First-principles data

BEEF-vdW predicts that the LuAu₄ (101) surface in #87 (10.5 Å thick layer) has an average DOS within approximately ±0.2 eV of the Fermi level of 0.367 states/eV per atom. DFT-PBEsol predicts that a neutral Al vacancy defect (next to 2 Al, 8 Cu and 1 Ni) in NiCu₅Al₄ in #8 (relative to the pure elements, supercell of 30 atoms) has an E_form of 2.28 eV. DFT-r2SCAN predicts that Zr at the Hf position in HfTi₅N₅ in #12 (1 out of 4) has a lattice parameter along the a axis of 9.594 angstrom, a b-axis lattice constant of 4.317 angstrom, a lattice constant c of 6.049 angstrom, an average bond length at the dopant site (6 nearest neighbors) of 2.189 angstrom and a relative change in mean atomic volume of 0.219 %. DFT-HSE06 predicts that a neutral Ti-on-Mo antisite (next to 8 Mo) in TiTa2Mo5 in I4/mmm (32-atom cell, from the pure elements) (remark: doubtful: it includes the strain energy of another functional's geometry) has an E_form of 0.28 eV. DFT-r2SCAN gives the (100) surface of Sr2CuGe2O7 in P-421m (12.4 Å film) an IP of 4.71 eV. rev-vdW-DF2 predicts that the Mg₂Cd₃S₄Se (112̄0) surface in #160 (8.2 Å thick layer) has a CBM depth below vacuum of 4.21 eV. DFT-PBEsol gives Sn at the Ga position in Ga₂MnWO₈ in #65 (1 out of 8) (remark: doubtful: the moment doesn't fit the electron count, so bands are partly filled on this k-mesh) a total spin magnetic moment of the cell of 12.48 μB and a largest local magnetic moment (spin contribution) of 2.576 μB. DFT-PBEsol predicts that LaNbO4 in P2/c has a lattice parameter along the a axis of 5.277 angstrom, a b-axis lattice constant of 5.664 angstrom and a lattice constant c of 5.456 angstrom. DFT (LDA) predicts that the MgZrSb (100) surface in #129 (10.8 Å thick layer) has an average DOS within approximately ±0.2 eV of the Fermi level of 0.530 states/eV per atom. v2-sregTM gives In₂AlPAs₂ in #1 a theoretical largest energy gap near the Fermi level of 1.034 eV and a theoretical HOMO-LUMO gap of 1.034 eV. DFT-PBEsol predicts that Ir₂ZnGa in #65 has an elastic-constant Debye temperature T_D of 359.4 K. DFT-PBEsol predicts that Ge at the Ga position in Ca₃Ir₂Ga in #167 (1 out of 4) has an average DOS within approximately ±0.4 eV of the Fermi level of 0.511 states/eV per atom. SevenNet-0 (machine-learned potential) predicts that a neutral Sc vacancy defect (8-fold site) in Sc₃CoCu₂ in #65 (relative to the pure elements, supercell of 24 atoms) has an E_form of 0.97 eV. DFT-PBEsol gives the SrAgVTe₃ (001) surface in #11 (9.4 Å thick layer) an E_surf of 0.35 J/m². DFT-PBEsol predicts that BeTl₂GeTe₄ in #121 has a minimum optical phonon frequency ω_min at the Γ point (imaginary modes negative) of 21.63 1/cm. DFT-r2SCAN gives the BaSrSi (110) surface in #216 (5.5 Å thick layer) a CBM depth below vacuum of 2.09 eV. r²SCAN+rVV10 predicts that ZrNiCuAl in #216 has a volume of 14.3 Å^3/atom. DFT-r2SCAN predicts that the Zr₆MoAg (100) surface in #12 (11.6 Å thick layer) has an average DOS within approximately ±0.2 eV of the Fermi level of 0.958 states/eV per atom. DFT-PBEsol predicts that the Nb₂MoCo (110) surface in #123 (4.5 Å thick layer) has an E_surf of 2.41 J/m². DFT-PBEsol predicts that the (110) surface of SrMg2Au in Cmcm (4.1 Å film) has an average DOS within approximately ±0.2 eV of the Fermi level of 0.557 states/eV per atom. DFT-HSE06 predicts that Ta at the Mo position in Mo₂GaC MAX phase (1 out of 16) has an average DOS within approximately ±0.4 eV of the Fermi level of 0.439 states/eV per atom. DFT-HSE06 predicts that AgCu₃ in #123 has an average DOS within approximately ±0.4 eV of the Fermi level of 0.230 states/eV per atom. DFT (LDA) gives the (001) surface of CsAgTeS3 in P21/c (12.2 Å film) a CBM depth below vacuum of 4.24 eV. DD-r²SCANH predicts that Hf substituting for La in Cs2LaLuS4 in P-3m1 (1 in 4) has a theoretical HOMO-LUMO gap of 0.000 eV.